CaH2Br2 (P-1) | HSE06 | calculated Eg^dir: 6.26 eV | calculated band gap with SOC: 6.07 eV
MnPtO4 (Cmmm) | HSE06 | calculated Eg^dir: 0.96 eV
Ag2BaSe2 (I4/mmm) | HSE06 | calculated Eg^dir: 1.71 eV | calculated band gap with SOC: 1.64 eV
AcBeThN3 (P21/m) | HSE06 | calculated Eg^dir: 1.68 eV | calculated band gap with SOC: 1.30 eV | calculated lowest direct bandgap including spin-orbit interaction: 1.66 eV
InOF (Pmmn) | HSE06 | calculated Eg^dir: 3.34 eV | calculated band gap with SOC: 3.13 eV
Pu2LaRb3O9 (P3m1) | r2SCAN | calculated Eg^dir: 1.06 eV | calculated band gap with SOC: 0.69 eV
TiPO4 (Pnma) | r²SCAN+U | calculated Eg^dir: 2.02 eV
CaMnTiP3O12 (Cc) | HSE06 | calculated Eg^dir: 2.67 eV
Sn2Rb2SbP (P3m1) | HSE06 | calculated Eg^dir: 0.62 eV | calculated band gap with SOC: 0.36 eV | calculated lowest direct bandgap including spin-orbit interaction: 0.36 eV
TiEuSiO5 (C2/c) | r2SCAN | calculated Eg^dir: 0.13 eV
NiEr6I10 (P-1) | HSE06 (remark: 4f levels left out) | calculated Eg^dir: 1.13 eV | calculated band gap with SOC: 0.98 eV | calculated lowest direct bandgap including spin-orbit interaction: 1.10 eV
chalcopyrite ZnSiP2 | GW (G0W0@r²SCAN) | calculated Eg^dir: 2.19 eV | QP renormalization factor Z_VBM: 0.77 | quasi-particle pole strength at the conduction band bottom: 0.80 | calculated band gap with SOC: 2.19 eV | calculated lowest direct bandgap including spin-orbit interaction: 2.19 eV [measured: smallest direct gap 3.03 eV (80 K, thermoreflection), band gap 2.2 eV (approximate value)]
GaLaBa2Te5 (P-1) | HSE06 | calculated Eg^dir: 2.08 eV | calculated band gap with SOC: 1.43 eV | calculated lowest direct bandgap including spin-orbit interaction: 1.93 eV
PaY2Tl2S6 (C2/m) | HSE06 | calculated Eg^dir: 2.06 eV
Li7Mn5O12 (P-1) | HSE06 | calculated Eg^dir: 2.89 eV
C20H18S2 (Cmc2_1) | r²SCAN+rVV10 | calculated Eg^dir: 3.43 eV